InGaZnO4 (amorphous, low density, 5.53 g/cm³), O atom (bonded to 2 In, 1 Ga and 1 Zn; to 1 In, 1 Ga and 2 Zn without the defect; 3.09 Å from the defect) at an O vacancy holding one H (charge -1; as H on metal; the missing O was bonded to 1 In and 2 Zn; nearest metals Zn at 1.2 Å, In at 1.9 Å, Zn at 2.1 Å, Ga at 3.1 Å and Zn at 3.7 Å) by HSE06 on r2SCAN geometries (remark: such values missed their lab check; a learned potential made the glass; metals trap two of the electrons, and in HSE06 such forms are almost never as stable as charge +1; includes a lasting rearrangement of the glass) => electric quadrupole coupling constant C_Q of the O-17 nucleus -3.90 MHz
OH-terminated α-cristobalite SiO2(101), 4.9 single SiOH/nm², reaction O-SiH(NMe2)2* → O-SiH(NMeCH2)* + HNMe2 (hydrogen transfer between ligands; following O-H* + SiH(NMe2)3 → O-SiH(NMe2)2* + HNMe2; the grafted Si is bonded to one O of the surface), periodic surface cell, 1.63 nm² by ωB97M-V//r2SCAN+rVV10 with a CCSD(T) cluster correction (remark: not checked against measurements; a lower path may exist) => activation barrier 2.74 eV